DFT results

Crystal & Space group & Case & Theory & Remark & Result & expt. \\
\hline
monoclinic LaCu$_2$InO$_4$ & #12 & N$_\text{O}$ defect (2-fold site), under +2% of biaxial strain in the (001) plane (on the ordered crystal's own axes), 25% N & SCAN & - & net spin magnetization integrated over the cell 1 μ_B; max. atomic spin moment m$_s$ 0.411 μ_B & - \\
zinc-blende GaAs & F-43m & (110) surface, 6.0 Å film & LDA & - & E$_{vac}$ − E$_{VBM}$ 5.14 eV & ionisation energy 5.49 eV ((110) face, photothreshold) \\
trigonal Sc$_2$AlN$_3$ & #164 & - & PBE & - & unit cell dimension a 3.105 Å; c-axis lattice parameter 7.553 Å; mass per unit volume 4.183 g/cm3; average nearest-neighbor distance 2.174 Å; min. internuclear distance 2.121 Å & - \\
rhombohedral CdHgSe$_2$ & #160 & neutral Se$_\text{Hg}$ defect, 28-atom cell, from the pure elements & r²SCAN+rVV10 & doubtful: it includes the strain energy of another functional's geometry & E$_f$ 1.81 eV & - \\
monoclinic Ti$_2$NbN$_3$ & #12 & (1 0 0) face, 6.5 Å film & PBE & - & surface formation energy 1.21 J/m2 & - \\
hexagonal Fe$_2$GeSi & #187 & Sn$_\text{Si}$ defect (site 1 of 3), 1 in 9 & r2SCAN & - & D(E) averaged from about 0.4 eV below to about 0.4 eV above E$_F$ 0.585 states/eV per atom; electron spin polarization in an energy window around E$_F$ -8.15 %; net spin magnetization integrated over the cell 32.81 μ_B; max. atomic spin moment m$_s$ 1.976 μ_B & - \\
orthorhombic GeSn$_2$SiO$_8$ & #47 & - & SevenNet-0 (machine-learned potential) & - & E$_{form}$ -1.83 eV/atom & - \\
CaC2-type BaO$_2$ & - & (0 0 1) face, 3.4 Å film & r²SCAN+rVV10 & - & calculated E$_g$^dir 3.303 eV & - \\
Ni2CdO4 & I41/a & Li substituting for Cd, 1 in 4 & PBEsol & - & unit cell dimension a 5.982 Å; c-axis lattice parameter 8.155 Å; average distance from the dopant site to its 4 nearest neighbors 2.029 Å; ΔV$_{atom}$/V$_{atom}$ -3.185 % & - \\
orthorhombic IrSnO$_4$ & #65 & (1 0 0) face, 10.0 Å film & PBE & doubtful & D(E) averaged from about 0.2 eV below to about 0.2 eV above E$_F$ 0.629 states/eV per atom; electron spin polarization in an energy window around E$_F$ 7.62 %; max. atomic spin moment m$_s$ 0.212 μ_B & - \\
ZrVC2 & P4/mmm & (110) surface, 6.7 Å film & PBEsol & - & average nearest-neighbor distance 2.117 Å; slab thickness between the outermost nuclei 4.486 Å; min. internuclear distance 1.960 Å & - \\
trigonal Te & #152 & Bi$_\text{Te}$ defect, 1 in 27 & PBE & doubtful: the k-mesh, or the interpolation on it, may be too coarse & unit cell dimension a 4.572 Å; c-axis lattice parameter 5.859 Å; average distance from the dopant site to its 2 nearest neighbors 2.993 Å; ΔV$_{atom}$/V$_{atom}$ -1.340 % & - \\
trigonal NbWSe$_3$Te & #156 & - & rVV10 & doubtful & D(E) averaged from about 0.4 eV below to about 0.4 eV above E$_F$ 0.469 states/eV per atom & - \\
trigonal GaAl$_2$PSb$_2$ & #156 & - & PET-OMat-S+D3(BJ) (machine-learned potential) & - & bulk modulus B 60 GPa & - \\
monoclinic ZrTiN$_2$Cl$_2$ & #10 & two-dimensional crystal, 1 layer & PBE+D3(BJ) & - & E$_{vac}$ − E$_{VBM}$ 6.72 eV & - \\
orthorhombic TiFeB$_2$ & #31 & - & PET-OMat-S (machine-learned potential) & not the ground state & bulk modulus B 217 GPa & - \\
hexagonal Ti$_3$V$_2$Ge$_3$ & #193 & W$_\text{V}$ defect, 1 in 8 & PET-OMat-S (machine-learned potential) & - & substitution energy 0.79 eV & - \\
monoclinic Si$_7$C & #8 & - & GFN1-xTB (tight binding) & - & D(E) averaged from about 0.4 eV below to about 0.4 eV above E$_F$ 0.116 states/eV per atom; alloy formation energy referenced to the C2/m phases of silicon and carbon 144.9 meV per atom & - \\
monoclinic Ga$_3$AlAs$_3$Sb & #8 & (0 1 0) face, 10.2 Å film & HSE06@PBE & - & calculated band gap E$_g$ 1.18 eV & - \\
tetragonal RuCuAl$_2$ & #123 & - & LDA & - & E$_{form}$ -0.52 eV/atom & - \\
orthorhombic SrCa$_3$As$_2$H$_2$ & #69 & - & MACE-MPA-0 (machine-learned potential) & - & V/N 23.0 Å^3/atom & - \\
rhombohedral In$_4$AlGa$_3$O$_{12}$ & #146 & - & PBE & - & bulk modulus B 160 GPa & - \\
tetragonal Ni$_3$Zn$_2$Ga & #123 & (1 1 0) face, 7.9 Å film & r2SCAN & doubtful & D(E) averaged from about 0.2 eV below to about 0.2 eV above E$_F$ 0.599 states/eV per atom & - \\
cubic WAu & #221 & - & TPSS & - & V/N 16.6 Å^3/atom & - \\
GaAlN2 & P3m1 & neutral Ga vacancy, 36-atom cell, from the pure elements & PW91 & doubtful: it includes the strain energy of another functional's geometry & E$_f$ 7.00 eV & - \\
tetragonal LaAuAl$_3$ & #107 & (1 0 0) face, 6.6 Å film & MACE-MPA-0 (machine-learned potential) & - & surface formation energy 1.11 J/m2 & - \\
α-Sr2CrO4 & I4/mmm & (001) surface, 12.7 Å film & r2SCAN & - & D(E) averaged from about 0.2 eV below to about 0.2 eV above E$_F$ 0.470 states/eV per atom; electron spin polarization in an energy window around E$_F$ 100 %; max. atomic spin moment m$_s$ 1.997 μ_B & - \\
cubic Mg$_3$P$_2$ & #224 & (1 1 1) face, 13.9 Å film & GLLB-SC & - & calculated E$_g$^dir 2.867 eV & bulk Mg3P2 (Ia-3): band gap 1.6 eV (approximate value) \\
rock-salt AlAs & Fm-3m & - & r²SCAN+D3(BJ) & - & D(E) averaged from about 0.4 eV below to about 0.4 eV above E$_F$ 0.323 states/eV per atom & - \\
pyrite-type RuTe$_2$ & - & - & r2SCAN & - & unit cell dimension a 6.440 Å & a = 6.39 Å (pyrite) \\
SnSi7 & P-4m2 & B substituting for Si (site 2 of 4), 1 in 28 & mBJ & - & calculated largest spacing between adjacent energy levels near the Fermi level 0.585 eV; calculated HOMO-LUMO gap 0.000 eV & - \\
tetragonal CuZnAl$_4$ & #97 & (1 0 0) face, 12.2 Å film & PBEsol & - & average nearest-neighbor distance 2.511 Å; slab thickness between the outermost nuclei 10.71 Å; min. internuclear distance 2.432 Å & - \\